Computed values

[r2SCAN] dimagnesium silicate (Mg2SiO4) in P-3m1, Re_Mg (site 1 of 2), sublattice concentration 1/8: substitution energy E_sub = 8.27 eV
[PBEsol] NbMo3Fe8 in P3m1, Mn_Fe (site 4 of 4), sublattice concentration 1/24 (remark: doubtful): substitution energy E_sub = -0.10 eV
[PBEsol] zinc-blende cadmium(II) selenide in F-43m, Sn_Cd, sublattice concentration 1/16: substitution energy E_sub = 1.11 eV
[PBEsol] Sc2Fe3Al in P6_3/mmc, Ta_Sc, sublattice concentration 1/12: substitution energy E_sub = 0.06 eV
[SevenNet-0 (machine-learned potential)] CuAlSeTe in I212121, S substituting for Se, 1 in 8: substitution energy E_sub = -0.20 eV
[rev-vdW-DF2] GeBrAt in P3m1, I_At, sublattice concentration 1/9: substitution energy E_sub = -0.37 eV
[PBEsol] RbBaBr3 in Pmmn, Cs_Rb, sublattice concentration 1/6: substitution energy E_sub = -0.17 eV
[r2SCAN+rVV10] InGa2Al3Sb6 in Cm, Ge substituting for Ga (site 2 of 2), 1 in 6 (remark: doubtful): substitution energy E_sub = 1.12 eV